Simulation summary

We ran PET-OMat-S (machine-learned potential) on RbY2TlSe4 (space group P-6m2) and found that its minimum optical phonon frequency ω_min at the Γ point (imaginary modes negative) is 33.55 cm-1, its average κ_L at room temperature is 1.238 W/m·K, its lattice thermal conductivity perpendicular to the c axis at room temperature is 1.609 W/m·K, its κ_L,c(300 K) is 0.495 W/m·K and its lattice thermal conductivity (κ_xx + κ_yy + κ_zz)/3 at room temperature with one isotope per element is 1.246 W/m·K. When Au4RhMg2 (space group I4/mmm) is calculated with PBEsol, the minimum optical phonon frequency ω_min at the Γ point (imaginary modes negative) is 49.68 cm-1, the phonon-limited basal-plane resistivity at room temperature is 10.79 μΩ cm, the c-axis electron-phonon resistivity at room temperature is 20.32 μΩ cm, the electron-phonon coupling parameter is 0.205 and the mean free path of electrons at room temperature is 13.73 nm.